1. amorphous indium gallium zinc oxide with an atomic ratio of In:Ga:Zn = 2:1:1, O atom (bonded to 3 In and 1 Ga at 2.10 to 2.25 Å), quenched structure 2, no defects: r²SCAN with semicore states (remark: such values missed their lab check; a learned potential made the glass) quadrupole coupling C_Q of ¹⁷O 1.89 MHz
2. amorphous indium gallium zinc oxide with an atomic ratio of In:Ga:Zn = 1:1:2, O atom (bonded to 4 Zn; 3.33 Å from the defect) at an O vacancy holding one H (charge -1; as H on metal; the missing O was bonded to 1 Ga and 2 Zn; nearest metals Zn at 1.6 Å, Zn at 1.9 Å, Ga at 2.0 Å, Zn at 2.9 Å and Ga at 3.3 Å): r2SCAN (remark: not checked against measurements; a learned potential made the glass; it may ionize in a larger cell; metals trap two of the electrons, and in HSE06 such forms are almost never as stable as charge +1; without the cell's charged background, about 0.2 eV higher per unit of positive charge; with the core hole its sign may differ) initial-state O 1s binding-energy shift (relative to its element's mean in the defect-free film) 0.04 eV, initial-state O 1s binding-energy shift (relative to the same atom without the defect) -0.11 eV
3. gas-phase ion-pair formation e⁻ + SiH(NHtBu)2 → Si(NHtBu)2⁺ + H⁻ + e⁻: r²SCAN-D4//ωB97X-D3(BJ) (remark: not checked against measurements) thermochemical threshold energy at 0 K 8.31 eV
4. unsupported 5-cation-layer HfO2 (111) slab cleaved from the monoclinic P21/c phase, with 3 adsorbed H2O per face in a 49 Å² surface unit cell: PBEsol on r²SCAN+rVV10 geometries (remark: not checked against measurements) energy relative to the bulk monoclinic (P21/c) phase and free H2O at 0 K -8.4 meV per cation
5. H-Si(110) surface with each top Si atom singly terminated, etch step (*Si)SiCl3 + HCl(g) → *SiH + SiCl4(g) (HCl breaking the last Si-Si back bond; once the site has reacted with 2 HCl), computational cell spanning 1.25 nm² in the surface plane: r²SCAN+rVV10 (remark: may include the relief of strain in an etched pit) length of the new Si-H bond in the product 1.49 Å
6. the aqueous cleavage of the Si-C bond of Si(OH)3-CH2SiH3 (a cluster model of SiC or SiCO) by acid hydrolysis with H3O⁺, 3 further explicit waters, etchant at 1 mol/L, dissociative path: DLPNO-CCSD(T)/CBS//B3LYP-D4 plus ωB97M-V/SMD solvation (remark: this method missed its lab check; probably too high, as the hydronium must stay beside the bond) Gibbs energy of the reactant complex relative to the separated reactants (25 °C) 30.4 kJ/mol, Gibbs energy of the first transition state relative to the separated reactants (H transfer, 25 °C) 170.7 kJ/mol, Gibbs energy of the first intermediate relative to the separated reactants (with the bond whole, 25 °C) 146.5 kJ/mol, Gibbs energy of the second transition state relative to the separated reactants (Si-C breaks and H transfer, 25 °C) 158.3 kJ/mol, Gibbs energy of the second intermediate relative to the separated reactants (with the bond broken and nothing in its place, 25 °C) 142.4 kJ/mol, Gibbs energy of the third intermediate relative to the separated reactants (with the bond broken and nothing in its place, 25 °C) 121.6 kJ/mol
7. skutterudite nickel triphosphide: r²SCAN+rVV10//rev-vdW-DF2 (remark: not checked against measurements) harmonic free energy of formation at 200 °C (from solid Ni and black phosphorus) -0.330 eV/atom, harmonic free energy of formation at 300 °C (from solid Ni and black phosphorus) -0.326 eV/atom, harmonic free energy of formation at 400 °C (from solid Ni and black phosphorus) -0.323 eV/atom
8. Si-N bond breaking by H2O (H3PO4-assisted, aqueous, Si3N4 cluster model Si(OH)2F-NHSiH3), plus 3 explicit H2O, etchant conc. 1 M, proceeding associatively: ωB97M-V/C-PCM//B3LYP-D4 (remark: this method missed its lab check; the change with temperature is unreliable; ωB97M-V's Si-N barriers are far below those from measured etch rates) log10 of the Eyring rate per bond in s⁻¹ (80 °C, 1 mol/L of etchant) 4.7, log10 of the Eyring rate per bond in s⁻¹ (160 °C, 1 mol/L of etchant) 4.1
9. NH* on the Ni-terminated δ-Ni2Si(100) surface (axes b < a < c): rev-vdW-DF2 (remark: this method missed its lab check) formation energy (against NH3(g) and H2(g)) 0.09 eV
10. elemental tantalum [Im-3m, cubic], step along [1-11] on the (110) surface, unreconstructed, monatomic step, from vicinal (4 3 -1), terrace width 9.4 Å: LDA on rescaled PBEsol geometries (remark: the same calculation in r2SCAN+rVV10 missed its lab check) step formation energy per period 526 meV, step formation energy per length 186.5 meV/Å
11. cleavage of the RuH2(PF3)3–PF3 bond in gas-phase RuH2(PF3)4: B2GP-PLYP-D3(BJ)//ωB97X-D3(BJ) (remark: not checked against measurements) bond dissociation energy at 0 K 2.06 eV
12. aluminium nitride, point defect As_N, q = +1, spin S = 1/2: r2SCAN displacement of As from the lattice site 0.09 Å
13. monoclinic zirconium oxide, point defect Ag_Zr, chemical potentials referenced to the elemental phases: rev-vdW-DF2 with HSE06 band edges (remark: not checked against measurements) formation energy with Fermi level in mid gap 10.82 eV, most stable charge with Fermi level in mid gap -2 e
14. stepped 4H-SiC(0001) surface with bilayer steps, H-terminated except at the reaction site, reaction Cl* → Cl(g) (desorption of a radical) at a surface C atom at a step's edge, H adsorbed on a neighbouring C atom, 2.62 nm² slab cell: ωB97M-V//r²SCAN+rVV10 (remark: not checked against measurements) desorption energy 3.40 eV
15. *BH2F → *BH2 + *F over Mo(321): r²SCAN+rVV10//rev-vdW-DF2 (remark: not checked against measurements) reaction energy (each species adsorbed separately) -1.44 eV
16. CH2CHCCH(ads) on CoAl(110) with Al/Co termination: rev-vdW-DF2 zero-point energy change on adsorption 0.01 eV, net Bader charge on the adsorbate -1.63 e, work function change on adsorption (one adsorbate per 0.91 nm²) -0.80 eV, highest harmonic wavenumber of the adsorbate 3044 cm-1
17. indium monoarsenide [F-43m, cubic], under [100] uniaxial tensile stress: r2SCAN volume change (at 15% tensile strain) 5.5 %, volume change (at 17.5% tensile strain) 6.7 %, volume change (at 20% tensile strain) 8.0 %, volume change (at 22.5% tensile strain) 9.3 %, volume change (at 25% tensile strain) 10.4 %, volume change (at 27.5% tensile strain) 11.5 %
18. niobium(III) nitride [P-6m2, hexagonal], H trapped at a vacancy of N, H coordination: 6 Nb + 2 N: r2SCAN (remark: rough, from a coarse k-mesh) relaxation volume 0.8 Å³
19. CuAl [C2/m], Al vacancy, the 2d Al site, cell with β = 125°: LAK + defect scattering theory (remark: not checked against measurements) residual resistivity in the dilute limit (averaged over directions) 8.34 μΩ cm per at.%
20. BaSi [Cmcm], r2SCAN structure, axes c < a < b: r2SCAN ballistic conductance per area (across the (111) plane) 0.123 ×10¹⁵ S/m²
21. gas-phase dissociative ionization e⁻ + Zr(MeCp)(OMe) → Zr(MeCp) + OCH3⁺ (rearranged) + 2 e⁻: PBE0-D3(BJ)//ωB97X-D3(BJ) (remark: not checked against measurements; a ground state's spin is unsure) thermochemical threshold energy at 0 K 12.31 eV
22. gaseous CuI⁺, doublet, cation of: copper monoiodide: ωB97X-D3(BJ) Hirshfeld charge on the Cu atom 0.64 e, Hirshfeld charge on the I atom 0.36 e, Hirshfeld spin population on the Cu atom 0.08, Hirshfeld spin population on the I atom 0.92
23. the reaction Ru(chd)(CO)3* → Ru(chd)(CO)2* + CO* on Ru(0001) precovered with 7.5 O per nm², 1.59 nm² cell, chd: 1,3-cyclohexadiene: RPBE//rev-vdW-DF2 activation barrier from the adsorbed reactant 0.49 eV, energy of the transition state relative to the gas-phase reactant 0.44 eV, energy of the transition state less that on the clean surface, both relative to the gas 1.49 eV
24. sublimation Zn2(C7H16NO)2(Et)2(s) → Zn2(C7H16NO)2(Et)2(g) (C7H16NO has SMILES CN(C)CCC(C)(C)[O-]), molecular solid, space group: P21/c, formula units per primitive cell: 2: r²SCAN+rVV10//rev-vdW-DF2 (remark: the same calculation in rev-vdW-DF2 missed its lab check on differences between like compounds) static sublimation energy (no vibrations) 133.3 kJ/mol, sublimation enthalpy at 298 K 129.6 kJ/mol